DFT results

Crystal, Symmetry, Theory, Remark, Formation energy [eV/atom]
Zr2WTe6, C2/m, r2SCAN+rVV10, doubtful: it includes the strain energy of another functional's geometry, -0.60